Computed values

| Crystal | Symmetry | Case | Functional | Result |
|---|---|---|---|---|
| La-Ag-Al compound La6Ag5Al | Cmmm, no. 65 | (010) slab, 8.0 Å thick layer | optPBE-vdW | average DOS within approximately ±0.2 eV of the Fermi level 1.095 states/eV per atom |
| Ca-La-Pt compound CaLa2Pt2 | P4/mbm, no. 127 | (100) slab, 7.9 Å thick layer | PBEsol | average DOS within approximately ±0.2 eV of the Fermi level 1.098 states/eV per atom |
| Sr-Ca-Ga compound SrCa2Ga2 | I4/mmm, no. 139 | - | HSE06 | average DOS within approximately ±0.2 eV of the Fermi level 0.622 states/eV per atom |
| barium arsenide (Ba5As2) | C2/c, no. 15 | (001) slab, 8.6 Å thick layer | r2SCAN | average DOS within approximately ±0.2 eV of the Fermi level 0.780 states/eV per atom |
| scandium iron silicide (Sc2FeSi2) | C2/m, no. 12 | (010) slab, 5.9 Å thick layer | HISS | average DOS within approximately ±0.2 eV of the Fermi level 0.276 states/eV per atom; spin polarisation near the Fermi level -7.60 %; maximum atom-resolved spin moment 2.888 μ_B |
| La-Rh-Ga compound LaRhGa | P4/nmm, no. 129 | (100) slab, 6.4 Å thick layer | r2SCAN | average DOS within approximately ±0.2 eV of the Fermi level 0.657 states/eV per atom |
| (100) BaMn2PAs surface | I4mm, no. 107 | 7.6 Å thick layer | PBEsol | average DOS within approximately ±0.2 eV of the Fermi level 0.777 states/eV per atom; spin polarisation near the Fermi level -40.98 %; maximum atom-resolved spin moment 2.660 μ_B |
| palladium bromide (PdBr3) | C2/m, no. 12 | - | optB88-vdW | average DOS within approximately ±0.2 eV of the Fermi level 1.171 states/eV per atom |